{"formula": "ZnMe2 adsorbed on α-quartz SiO2(0001) with 9.7 geminal silanols per nm²", "case": "molecularly adsorbed at 0.70 per nm²", "xc": "ωB97M-V//r²SCAN+rVV10", "remark": "the same calculation in r2SCAN+rVV10 missed its lab check", "E_ad (negative values indicate attraction to the surface) [eV]": -0.43}
{"formula": "HfCp2Cl2 adsorbed on W(110), with half a layer of O in threefold hollows (2×1)", "case": "molecularly adsorbed at 0.88 per nm²", "xc": "vdW-DF2", "remark": "not checked against measurements", "E_ad (negative values indicate attraction to the surface) [eV]": -0.82}
{"formula": "Ga2Cl6 adsorbed on bare Cu(111)", "case": "coverage 1.14 per nm², intact", "xc": "r²SCAN+rVV10", "remark": "this method missed its lab check; partly dissociated, with a bond stretched by over 18%; at best metastable, as a reacted form is lower in r2SCAN+rVV10", "E_ad (negative values indicate attraction to the surface) [eV]": -2.62}
{"formula": "H adatom on a bare Ru(10-10) slab", "case": "coverage of 1.09 nm⁻²", "xc": "rev-vdW-DF2", "remark": "the same calculation in r2SCAN+rVV10 missed its lab check", "E_ad (negative values indicate attraction to the surface) [eV]": -2.98, "E(adsorbate/surface) − E(surface) − ½E(H2) [eV]": -0.55}
{"formula": "NH3 adsorbed on bare Si(111), with adatoms and rest atoms (2×2)", "case": "coverage 0.65 per nm², intact", "xc": "RPBE-D3//r²SCAN+rVV10", "remark": "the same calculation in r2SCAN+rVV10 missed its lab check", "E_ad (negative values indicate attraction to the surface) [eV]": -0.61}
{"formula": "CoCl2(ads) on CoSi(100) with Co/Si termination", "xc": "optB88-vdW//rev-vdW-DF2", "remark": "the same calculation in rev-vdW-DF2 missed its lab check", "adsorption energy, with more negative values meaning stronger binding [eV]": -3.85, "formation energy with Co(s), HCl(g) and H2(g) as reference states [eV]": -2.57}
{"formula": "Si2Cl6 adsorbate on Mo3Si(110), Si-terminated", "xc": "rev-vdW-DF2", "remark": "this method missed its lab check", "adsorption energy, with more negative values meaning stronger binding [eV]": -0.66, "formation energy relative to HCl(g), SiH4(g) and H2(g) [eV]": -5.40}
{"formula": "acetic acid adsorbed on fluorinated monoclinic HfO2(001), with 7.6 bridging F per nm²", "case": "molecularly adsorbed at 0.95 per nm²", "xc": "RPA@PBEsol//r²SCAN+rVV10", "remark": "not checked against measurements; one of several forms of this termination; the surface is metastable, as it has a lower form", "E_ad (negative values indicate attraction to the surface) [eV]": -1.49}
{"formula": "SiH3OC(CH3)(CHC(CH3)(O)) on Ir(211)", "xc": "optB88-vdW//rev-vdW-DF2", "remark": "the same calculation in rev-vdW-DF2 missed its lab check; a lower, chelated state may have been missed; some starts fell apart, so it may be short-lived", "adsorption energy, with more negative values meaning stronger binding [eV]": -2.80, "E_f (vs. CH4(g), H2O(g), SiH4(g), H2(g)) [eV]": 2.20}
{"formula": "acetic acid adsorbed on hydroxylated rutile SnO2(110), with 4.7 terminal OH and 4.7 bridging OH per nm²", "case": "molecularly adsorbed at 0.78 per nm²", "xc": "rev-vdW-DF2//r²SCAN+rVV10", "remark": "not checked against measurements; depends on the slab's thickness", "E_ad (negative values indicate attraction to the surface) [eV]": -0.67}
{"formula": "N2 adsorbed on Mo(110) with a precoverage of 5.3 CN nm⁻²", "case": "surface cell area 1.12 nm²", "xc": "r²SCAN+rVV10//rev-vdW-DF2", "remark": "the same calculation in rev-vdW-DF2 missed its lab check on clean surfaces", "adsorption energy, with more negative values meaning stronger binding [eV]": -0.90, "adsorption energy penalty vs. the clean surface (positive = weaker binding) [eV]": 0.89}
{"formula": "HCOOH adsorbed on amorphous Si2N2O with 1.7 NH2, 3.4 OH and 3.4 NH per nm²", "case": "coverage 0.85 per nm², intact", "xc": "r²SCAN+rVV10", "remark": "not checked against measurements; one small patch, and a learned potential made the glass; the surface is metastable, as it has a lower form", "E_ad (negative values indicate attraction to the surface) [eV]": -0.96}